Computed values

Sc3Mn2Zn (P4/mmm) by r2SCAN meta-GGA => net magnetization 1.06 μ_B/atom
SrCuO6I (P312) by MGGAC => net magnetization 0.00 μ_B/atom